Simulation summary

Crystal  System  Method  Remark  Activation barrier from the adsorbed reactant [eV]  Energy of the transition state relative to the gas-phase reactant [eV]  Energy of the transition state less that on the clean surface, both relative to the gas [eV]
reaction Ru(C2H5)Cp(CO)2* → Ru(C2H5)Cp(CO)* + CO* on Ru(0001) precovered with 10.1 H per nm²  lateral cell area: 1.59 nm²  r2SCAN+rVV10//rev-vdW-DF2  the same calculation in rev-vdW-DF2 missed its lab check on clean surfaces' barriers; the search may have missed a lower arrangement of the layer  0.15  -2.76  0.40